First-principles data

An O atom (bonded to 3 In; 3.14 Å from the defect) at an O vacancy (charge 0; the missing O was bonded to 1 In, 1 Ga and 2 Zn; nearest metals Zn at 1.5 Å, Ga at 1.7 Å, In at 1.9 Å, Zn at 2.6 Å and Zn at 3.6 Å) in In-Ga-Zn oxide (amorphous, 2:1:2 metal atomic ratio) was studied in HSE06 on r2SCAN geometries (remark: such values missed their lab check; a learned potential made the glass; the sign means little, as η is near 1), where its ¹⁷O quadrupole coupling C_Q (eQV_zz/h) equals -3.53 MHz. 4H-SiC (space group P6₃mc) in which Sn replaces 2.78% of the Si atoms (1.3×10²¹ cm⁻³) (periodic array of neutral dopants, site beside 4 C (hexagonal), at the undoped r2SCAN lattice, site symmetry 3m) was studied in r²SCAN (remark: not checked against measurements; another form is close in energy, and other methods may prefer it), where its (c − c₀)/c₀ expected on cell optimisation equals 0.442 %, its stress-free strain perpendicular to c equals 0.447 %, its linear lattice dilation per unit dopant density equals 3.31 Å^3 and its computed band gap change due to dopant-induced lattice strain alone equals 0.001 eV. Pd2Be (I4/mmm) (single-crystalline, (101) top surface, I ∥ [010], specularity parameter p = 0 at all surfaces) was studied in r2SCAN + a Boltzmann size-effect model (remark: not checked against measurements; its bulk resistivity comes from a calculation that missed its lab check), where its resistivity at 295 K for a film thickness of 5 nm equals 8.88 μΩ-cm, its resistivity at 295 K for a film thickness of 10 nm equals 6.16 μΩ-cm and its resistivity at 295 K for a film thickness of 20 nm equals 4.60 μΩ-cm. MeNHNH2 adsorbed on bare Cu(111) (molecularly adsorbed at 1.14 per nm²) was studied in r2SCAN+rVV10 (remark: this method missed its lab check), where its E_ads (negative for stable adsorption) equals -1.13 eV. Within ωB97M-V/C-PCM//B3LYP-D4, HF-induced splitting of SiF3-OSiF3 (SiO2 model cluster) at its Si–O bond with H3O⁺ as co-reactant under aqueous conditions (with 3 extra water molecules treated explicitly, 1 mol L⁻¹ preassembled etchant, via an associative pathway) (remark: this method missed its lab check) is found to have a ΔG_PC relative to isolated reactants (T = 25 °C) of 56.9 kJ mol⁻¹. Within rev-vdW-DF2, the AlN(10-10)-supported Sn_2 cluster (bare support) (most stable configuration found, no reaction with the surface) (remark: the same calculation in r2SCAN+rVV10 missed its lab check; the program warned about an electronic state) is found to have an average energy per atom needed to remove all atoms of the cluster from the surface to vacuum as free atoms of 3.08 eV. Within a collision-limit estimate on PBE0-D3(BJ), the gas-phase reaction SnCl2(OiPr)2 → SnCl2(OiPr) + OiPr (remark: not checked against measurements) is found to have a log10 of the upper limit to the high-pressure-limit rate constant (s⁻¹) at 200 °C of -11.2, a log10 of the upper limit to the high-pressure-limit rate constant (s⁻¹) at 300 °C of -5.6 and a log10 of the upper limit to the high-pressure-limit rate constant (s⁻¹) at 400 °C of -1.7. Within RPBE//rev-vdW-DF2, N2 adsorbed on Si-terminated ZrSi2(021) (axes c < a < b) (remark: the same calculation in rev-vdW-DF2 missed its lab check) is found to have an adsorption energy (negative values indicate binding) of 0.03 eV and a formation energy ΔE_f with respect to gaseous NH3 and H2 of 1.64 eV. SnMo6S8 Chevrel phase (DFT-r2SCAN optimised crystal structure) was studied in r2SCAN + Boltzmann transport with a constant mean free path (remark: not checked against measurements), where its orbital MR (B ⊥ I, Bλ = 100 T nm, three-axis average) equals 2.0 %, its orbital MR (B ⊥ I, Bλ = 1000 T nm, three-axis average) equals 52 %, its longitudinal orbital MR (three-axis average, field × mean free path = 100 T nm) equals 1.2 % and its longitudinal orbital MR (three-axis average, field × mean free path = 1000 T nm) equals 25 %. Within RPBE-D3//r2SCAN+rVV10, acetone adsorbed on α-cristobalite SiO2(101) with 4.9 single silanols per nm² (molecularly adsorbed at 0.61 per nm²) (remark: the same calculation in r2SCAN+rVV10 missed its lab check) is found to have an E_ads (negative for stable adsorption) of -0.69 eV. Within scalar-relativistic r2SCAN, an isolated pair of neutral Si and Rb atoms (lowest electronic state found) is found to have an energy of the next electron configuration found above the lowest at 2.2 Å separation of 0.07 eV and an energy of the next electron configuration found above the lowest at 2.4 Å separation of 0.65 eV. Within scalar-relativistic r2SCAN, an isolated F⁰–Zn⁰ atom pair (lowest electronic state found, head-on collision, vs. center-of-mass energy) (remark: not checked against measurements) is found to have a closest-approach distance at 1 eV of 1.358 Å, a closest-approach distance at 3 eV of 1.303 Å, a closest-approach distance at 10 eV of 1.185 Å, a closest-approach distance at 30 eV of 1.025 Å, a closest-approach distance at 100 eV of 0.806 Å and a closest-approach distance at 300 eV of 0.592 Å. Within PBE0-D3(BJ), gaseous ReF4 is found to have a Re-F bond distance, center to ligand of 1.850 Å, a q_IAO of the central Re of 1.91 e and a net Bader charge on the Re center of 2.46 e. Within PBEsol on HSE06 geometries, Mg on Hf's site next to interstitial H in monoclinic HfO2 (P21/c) (charge 0, spin 1/2, about C1 symmetry, nucleus: Hf with 7 O at 2.06 to 2.17 Å, 2.06 Å from the atom with the most spin) (remark: this charge is never the stable one) is found to have a Voronoi spin population of the atom of -0.013 electrons. V_O + 2 F near the a-Al2O3/a-InGaZn4O7 interface (a-Al2O3 side of interface 2, d = 0.4 Å) was studied in r²SCAN (remark: one site in one model; a nearby site is lower; a lower state of another sort isn't counted; includes a wider rearrangement of the stack; an unsure charge correction; a lower structure may be missing; not checked against measurements), where its binding energy of 2 F relative to free atoms (positive = bound), with the Fermi level at the valence band maximum of amorphous InGaZn4O7 equals 7.12 eV, its binding energy of 2 F relative to free atoms (positive = bound), with the Fermi level at midgap of amorphous InGaZn4O7 equals 8.44 eV and its total detachment energy of 2 F to free atoms, Fermi level at the conduction band edge of amorphous InGaZn4O7 equals 9.76 eV. the P21/c monoclinic phase of Hf0.5Zr0.5O2 with Cd dopants at 6.25% of cation sites and charge-neutralizing O vacancies at 3.12% of sites (relaxed lattice parameters and positions (zero stress), one Hf15Zr15Cd2O62 SQS, no configurational averaging) was studied in GGA-PBEsol (remark: not checked against measurements), where its computed energy band gap (counting any defect levels) equals 3.53 eV. the aqueous cleavage of the Sn-O bond of Sn(CH3)(OH)2-OSn(OH)2CH3 (a cluster model of a tin-oxo resist) by oxalic acid (3 extra explicit H2O, [etchant] = 1 M, incoming ligand coordinates to the metal first) was studied in LC-ωPBE-D3(BJ)/SMD//B3LYP-D4 (remark: this method missed its lab check; the change with temperature is unreliable; the metal has fewer neighbors than in many solids, so may react far more easily than its film; the metal may hold too few waters; ωB97M-V's barriers on metals are below measured ones; forms with a further bridge, which can be much lower, were left out), where its base-10 logarithm of the per-bond Eyring rate in s⁻¹ at 80 °C and an etchant concentration of 1 mol L⁻¹ equals 7.2. the gas-phase dissociative ionization e⁻ + SnCp → Sn + Cp⁺ + 2 e⁻ was studied in r2SCAN-D4//ωB97X-D3(BJ) (remark: not checked against measurements; an atom's spin-orbit lowering may be too small), where its thermochemical onset at 0 K equals 10.55 eV. Within RPBE//rev-vdW-DF2, the elementary step hfac* + NH3* → H(hfac)* + NH2* over Ir(211) (Hhfac: hexafluoroacetylacetone (enol), hfac: hexafluoroacetylacetonate) (remark: not checked against measurements) is found to have a reaction energy at infinite separation of the adsorbed species of 0.01 eV. a single Co atom adsorbed on Ru(0001) at a biaxial strain of −3% was studied in GGA-PBEsol (remark: the same calculation in r2SCAN+rVV10 missed its lab check on metal adatoms), where its ΔE_ads from the free atom (negative = exothermic) equals -4.635 eV. Within HISS, an O vacancy with added 2 F near the interface of Si4O5N2 on Si(001) (0.3 Å into the amorphous Si4O5N2 from interface 1) (remark: one site in one model; shallow levels aren't counted) is found to have a single stable charge state over the full range of E_F in the Si gap of 0.00 e. Within r2SCAN+rVV10, the etch step (*Si)2(*SiF)SiF + HF(g) → (*Si)2SiF2 + *SiHF (HF breaking the Si-Si dimer bond; doped with As; As in place of a subsurface Si, two bonds from the site) on F-terminated Si(100)-(2×1) (one F per dimer atom) (1.18 nm² surface cell) (remark: a state is metallic, and so sensitive to the k-mesh; for very heavy doping, and the dopant's effect is uncertain by about 0.1 eV) is found to have a Si–F distance of the newly created bond at the product geometry of 1.59 Å and a Si–H distance of the newly created bond at the product geometry of 1.47 Å. Within harmonic transition-state theory on RPBE//rev-vdW-DF2, the surface reaction Si2H6(ads) + Cl(ads) → SiH3SiH2(ads) + HCl(ads) on Rh(111) bearing 6.0 preadsorbed Cl per nm² (surface cell area 1.01 nm²) (remark: a bond is so stretched that an adsorbate may be little more than its pieces; an adsorbed state may be short-lived; the path may rise further; only an estimate, as no saddle converged) is found to have a log10 of the reverse reaction rate per site in s⁻¹ at unit coverages and 300 °C of -7.4. Within detailed balance with unit sticking on r2SCAN+rVV10//rev-vdW-DF2, CH2NH adsorbate on Al3Ti(110), Al-terminated (remark: the same calculation in rev-vdW-DF2 missed its lab check on binding energies) is found to have a base-10 logarithm of the desorption rate constant in s⁻¹ at 200 °C of 0.7, a base-10 logarithm of the desorption rate constant in s⁻¹ at 300 °C of 3.6 and a base-10 logarithm of the desorption rate constant in s⁻¹ at 400 °C of 5.7. The initial uptake of bis(ethylbenzene)molybdenum after the inhibitor trimethoxy(propyl)silane (100 Pa; a layer with a one-molecule gap in each cell wherever it stays) on TiN(100) (bare) versus OH-terminated a-SiO2 at 4.1 per nm² (p_precursor = 10 Pa) was studied in transition-state theory on rev-vdW-DF2//r2SCAN+rVV10 (no better than guessing on published processes) (remark: this method missed its lab check on sticking probabilities; first steps on ideal surfaces, not a film's selectivity; one patch of a glass that a learned potential made; the limits are for a further step that takes 1 s or no time; the slab has a lower form; this approach missed its lab check on selectivity; uptake on SiO2 is rough; uptake on TiN(100) may be too high), where its lower bound of log10 of the TiN(100)-to-SiO2 uptake-rate ratio at 150 °C equals -0.6, its lower bound of log10 of the TiN(100)-to-SiO2 uptake-rate ratio at 250 °C equals -0.5, its lower bound of log10 of the TiN(100)-to-SiO2 uptake-rate ratio at 350 °C equals -0.4, its log10 of the TiN(100)/SiO2 uptake rate ratio, upper limit, at 150 °C equals 1.8, its log10 of the TiN(100)/SiO2 uptake rate ratio, upper limit, at 250 °C equals 4.1 and its log10 of the TiN(100)/SiO2 uptake rate ratio, upper limit, at 350 °C equals 5.7. Within scalar-relativistic ωB97M-V, an isolated Cr⁰–Sr⁰ atom pair (lowest-energy state found, with respect to the isolated atoms) (remark: not checked against measurements) is found to have an interaction potential at an internuclear distance of 0.6 Å of 871.7 eV, an interaction potential at an internuclear distance of 0.7 Å of 519.1 eV, an interaction potential at an internuclear distance of 0.8 Å of 310.7 eV, an interaction potential at an internuclear distance of 0.9 Å of 188.8 eV, an interaction potential at an internuclear distance of 1 Å of 120.2 eV and an interaction potential at an internuclear distance of 1.1 Å of 76.79 eV. Within optB88-vdW//rev-vdW-DF2, the decomposition of chemisorbed or physisorbed CH2NH2 to surface-bound CHNH2 and H on Al/Ni-terminated NiAl(110) (remark: not checked against measurements) is found to have a reaction energy at infinite separation of the adsorbed species of 0.26 eV. the gas-phase dissociative ionization e⁻ + NbCl5(PH3) → NbCl5⁺ + PH3 + 2 e⁻ was studied in ωB97M-V//ωB97X-D3(BJ) (remark: not checked against measurements), where its thermochemical onset at 0 K equals 10.74 eV. Within HSE, Ga0.75Sc0.25N (wurtzite), Al content 50% of cation sites (relaxed lattice parameters and positions (zero stress), one Al24Sc12Ga12N48 SQS, no configurational averaging) (remark: not checked against measurements) is found to have a clamped static relative permittivity perpendicular to the c axis of 9.28 and a static relative permittivity ε_r along c at constant strain of 12.01. the tetragonal (P42/nmc) phase of HfO2 with cation-site Gd on 3.12% of cation sites and anion-site F on 1.56% of anion sites (relaxed lattice parameters and positions (zero stress), one Hf31GdO63F SQS, no configurational averaging) was studied in r2SCAN+rVV10, where its effective coordination number of gadolinium equals 7.6, its average bond distance of Gd to its bonded neighbors equals 2.304 Å, its effective coordination number of hafnium equals 6.5, its average bond distance of Hf to its bonded neighbors equals 2.136 Å, its effective coordination number of oxygen equals 3.3 and its average bond distance of O to its bonded neighbors equals 2.139 Å. Within transition-state theory on optB88-vdW//r2SCAN+rVV10, MoCl5 adsorbed on a full inhibitor layer of bis(dimethylamino)dimethylsilane (bound by SiMe2(NMe2)2 + H* → SiC4H12N* + C2H7N; 1.9 per nm²), less one molecule per cell, on disordered RuO2 layer on Ru(0001), with 3.8 OH per nm² (a model of ruthenium's native oxide) (1.57 nm² cell) (remark: not checked against measurements; its electronic state is in doubt; one patch of a glass that a learned potential made; with estimated vibrations) is found to have an Arrhenius E_des for intact molecular desorption at 400 °C of 2.92 eV, a 250 °C rate constant for desorption as the intact molecule, as log10(k/s⁻¹) of -9.2, a 400 °C rate constant for desorption as the intact molecule, as log10(k/s⁻¹) of -2.9 and a 550 °C rate constant for desorption as the intact molecule, as log10(k/s⁻¹) of 1.1. Within scalar-relativistic r2SCAN, an isolated Sr⁰–Re⁰ atom pair (lowest electronic state found, unrestricted calculation) is found to have a difference between the numbers of majority- and minority-spin electrons at 0.35 Å of 3, a difference between the numbers of majority- and minority-spin electrons at 0.4 Å of 1, a difference between the numbers of majority- and minority-spin electrons at 0.45 Å of 1, a difference between the numbers of majority- and minority-spin electrons at 0.5 Å of 1, a difference between the numbers of majority- and minority-spin electrons at 0.6 Å of 1 and a difference between the numbers of majority- and minority-spin electrons at 0.7 Å of 1.